Relaxed structures from a DFT study of the reaction SiH3N(CH3)2* → SiH2N(CH3)2* + H* on Si-terminated NbSi2(10-12) precovered with 3.9 CH3O per nm²

They can include metastable forms and reference structures, such as a clean host or a free molecule. Learned potentials proposed many of the starting structures, and made any amorphous part.

A slab (C6H18Nb27O6Si60), relaxed in rev-vdW-DF2 with the first 45 atoms held:
117
Lattice="14.3393 0 0 -4.658 10.7008 0 0 0 25" pbc="T T F"
Si 10.837 1.617 6
Si 6.56 2.243 6.037
Si -0.275 5.184 6
Si 9.787 5.81 6.037
Si 2.952 8.751 6
Si -1.325 9.377 6.037
Si 13.782 0.504 6.487
Si 2.67 4.071 6.487
Si 5.897 7.638 6.487
Nb 8.364 0.541 6.881
Si 4.105 1.081 6.863
Nb 11.592 4.108 6.881
Si 7.332 4.648 6.863
Nb 0.479 7.674 6.881
Si 10.559 8.215 6.863
Nb 0.284 2.986 7.313
Nb 3.511 6.553 7.313
Nb 6.738 10.12 7.313
Nb 1.702 0.082 7.744
Nb 4.929 3.648 7.744
Nb 8.156 7.215 7.744
Si 9.119 3.031 7.763
Si -1.993 6.598 7.763
Si 1.234 10.165 7.763
Si 12.238 1.901 8.138
Si 1.126 5.468 8.138
Si 4.353 9.035 8.138
Si 6.803 2.023 8.588
Si 2.526 2.649 8.626
Si 10.03 5.59 8.588
Si 5.753 6.216 8.626
Si -1.082 9.157 8.588
Si 8.981 9.783 8.626
Si 9.748 0.911 9.076
Si -1.364 4.478 9.076
Si 1.863 8.045 9.076
Nb 4.331 0.947 9.47
Si 0.071 1.487 9.451
Nb 7.558 4.514 9.47
Si 3.298 5.054 9.451
Nb 10.785 8.081 9.47
Si 6.525 8.621 9.451
Nb 10.589 3.393 9.901
Nb -0.523 6.96 9.901
Nb 2.704 10.526 9.901
Nb 12.006 0.497 10.298
Si 5.096 3.433 10.335
Nb 0.901 4.074 10.329
Si 8.327 6.994 10.318
Nb 4.125 7.634 10.296
Si -2.805 10.561 10.334
Si 8.218 2.308 10.699
Si 11.429 5.872 10.707
Si 0.344 9.425 10.7
Si 4.951 10.204 11.148
Si 2.722 2.418 11.228
Si 12.84 3.063 11.198
Si 5.936 5.978 11.248
Si 1.742 6.705 11.173
Si 9.173 9.559 11.246
Si 5.715 1.342 11.734
Si -2.191 8.482 11.717
Si 8.926 4.87 11.769
Nb 0.28 1.347 12.022
Nb 3.511 4.969 12.022
Nb 6.742 8.529 12.015
Si 10.434 1.86 12.12
Si -0.694 5.453 12.202
Si 2.622 9.007 12.189
Nb 9.813 7.34 12.404
Nb 3.334 0.214 12.454
Nb 6.601 3.765 12.457
Nb 8.011 0.857 12.84
Nb 11.21 4.419 12.839
Si 12.222 0.305 12.91
Si 1.032 3.654 12.943
Si 4.43 7.407 12.9
Nb 0.053 7.987 12.868
Si 7.461 6.331 13.139
Si 4.222 2.789 13.159
Si -3.733 9.769 13.223
Si 1.539 5.87 13.428
Si 1.011 10.285 13.472
Si 9.047 3.153 13.622
Si -2.233 6.845 13.586
Si 12.774 2.576 13.847
Si 5.237 9.926 13.753
O 3.6 1.622 14.298
O 6.879 5.187 14.292
O 6.685 0.278 14.688
O 1.103 6.926 14.7
H 1.842 2.264 15.24
H 5.079 5.439 15.305
H 2.751 8.088 15.285
O 5.464 9.456 15.36
C 2.838 1.863 15.491
H 5.97 2.045 15.542
O 13.128 2.287 15.459
C 6.162 5.435 15.511
H 0.036 0.609 15.632
C 1.926 7.507 15.728
C 6.324 1.046 15.842
H 12.641 0.304 15.917
H 6.461 6.41 15.927
H 2.726 0.903 16.015
C 13.452 1.038 16.061
H 3.377 2.583 16.128
H 9.557 0.62 16.15
H 6.413 4.63 16.218
H 1.28 8.164 16.328
H 5.533 0.522 16.403
H 2.334 6.705 16.362
H 7.221 1.153 16.468
C 5.061 10.271 16.457
H 4.127 9.881 16.896
H 13.596 1.21 17.138
H 5.85 10.245 17.224
